| Formula | System | Functional | Remark | Initial-state contribution to the Zn 1s binding energy shift from the average over Zn atoms in the defect-free film [eV] | Change in the atom's initial-state Zn 1s binding energy on introducing the defect [eV] |
|---|---|---|---|---|---|
| a-InGaZnO4 (cooling rate 270 K/ps) | Zn atom (bonded to 6 O; to 5 O without the defect; 2.98 Å from the defect) at interstitial H (charge -1; as H on metal; nearest metals Ga at 1.6 Å, Ga at 2.2 Å, In at 2.2 Å, Ga at 2.8 Å and Zn at 3.0 Å) | r2SCAN | not checked against measurements; a learned potential made the glass; usually not the lowest form at this charge; without the cell's charged background, about 0.2 eV higher per unit of positive charge; with the core hole its sign may differ | -0.46 | -0.15 |
| amorphous InGaZnO_x (In/Ga/Zn molar ratio 1/3/6) | Zn atom (bonded to 3 O; to 4 O without the defect; 1.36 Å from the defect) at an O vacancy holding one H (charge -1; as H on metal; the missing O was bonded to 1 Ga and 3 Zn; nearest metals Zn at 1.4 Å, Zn at 1.4 Å, Zn at 1.6 Å, Zn at 3.4 Å and Zn at 3.4 Å) | r2SCAN | not checked against measurements; a learned potential made the glass; metals trap two of the electrons, and in HSE06 such forms are almost never as stable as charge +1; without the cell's charged background, about 0.2 eV higher per unit of positive charge; with the core hole its sign may differ | 0.23 | 0.89 |
| amorphous InGaZnO_x (In/Ga/Zn molar ratio 1/1/2) | Zn atom (bonded to 4 O; 2.26 Å from the defect) at an O vacancy (charge 0; the missing O was bonded to 1 In, 1 Ga and 2 Zn; nearest metals Zn at 1.6 Å, In at 1.9 Å, Zn at 2.3 Å, Ga at 2.5 Å and Zn at 3.2 Å) | r2SCAN | not checked against measurements; a learned potential made the glass; it may ionize in a larger cell; includes a lasting rearrangement of the glass; with the core hole its sign may differ | 0.13 | 0.33 |
| amorphous oxide of In and Zn in the atomic ratio 1:2 | Zn atom (bonded to 4 O; 3.24 Å from the defect) at interstitial H (charge -1; as H on metal; nearest metals In at 1.9 Å, In at 1.9 Å, In at 3.1 Å, Zn at 3.1 Å and Zn at 3.2 Å) | r2SCAN | not checked against measurements; a learned potential made the glass; usually not the lowest form at this charge; without the cell's charged background, about 0.2 eV higher per unit of positive charge; with the core hole its sign may differ | 0.02 | -0.11 |
| amorphous In-Ga-Zn oxide (In:Ga:Zn = 1:1:4) | Zn atom (bonded to 4 O; 3.29 Å from the defect) at interstitial H (charge +1; as a hydroxyl; nearest metals Zn at 2.3 Å, Ga at 2.4 Å, Ga at 2.7 Å, Zn at 2.8 Å and Zn at 3.2 Å) | r2SCAN | not checked against measurements; a learned potential made the glass; includes a lasting rearrangement of the glass; without the cell's charged background, about 0.2 eV higher per unit of positive charge; with the core hole its sign may differ | 0.20 | 0.04 |
| amorphous In-Zn oxide (In:Zn = 1:5) | Zn atom (bonded to 4 O; 3.62 Å from the defect) at an O vacancy (charge 0; the missing O was bonded to 4 Zn; nearest metals Zn at 1.4 Å, Zn at 1.7 Å, Zn at 2.1 Å, Zn at 2.5 Å and Zn at 3.6 Å) | r2SCAN | not checked against measurements; a learned potential made the glass; with the core hole its sign may differ | 0.25 | -0.02 |
| amorphous oxide of Ga and Zn in the atomic ratio 1:1 | Zn atom (bonded to 5 O; 3.05 Å from the defect) at an O vacancy (charge 0; the missing O was bonded to 2 Ga and 2 Zn; nearest metals Zn at 1.7 Å, Ga at 1.8 Å, Ga at 1.8 Å, Zn at 2.6 Å and Zn at 3.1 Å) | r2SCAN | not checked against measurements; a learned potential made the glass; with the core hole its sign may differ | 0.07 | 0.12 |
| amorphous In-Zn oxide (In:Zn = 1:3) | Zn atom (bonded to 5 O; 3.85 Å from the defect) at interstitial H (charge -1; as a hydroxyl; nearest metals Zn at 2.2 Å, Zn at 2.4 Å, Zn at 2.4 Å, In at 2.6 Å and Zn at 2.7 Å) | r2SCAN | not checked against measurements; a learned potential made the glass; it may ionize in a larger cell; metals trap two of the electrons, and in HSE06 such forms are almost never as stable as charge +1; includes a lasting rearrangement of the glass; without the cell's charged background, about 0.2 eV higher per unit of positive charge; with the core hole its sign may differ | -0.17 | 0.24 |